DFT results

Formula  System  Theory  Remark  Electric quadrupole interaction constant C_Q(⁶⁷Zn) [MHz]
amorphous Ga-Zn-O with Ga:Zn = 1:5  Zn atom (bonded to 3 O and 1 H; to 4 O without the defect; 1.74 Å from the defect) at an O vacancy holding one H (charge -1; as H on metal; the missing O was bonded to 1 Ga and 3 Zn; nearest metals Ga at 1.6 Å, Zn at 1.7 Å, Zn at 2.1 Å, Zn at 2.2 Å and Zn at 3.0 Å)  LAK on r2SCAN geometries  such values missed their lab check; a learned potential made the glass; it may ionize in a larger cell; metals trap two of the electrons, and in HSE06 such forms are almost never as stable as charge +1  32.7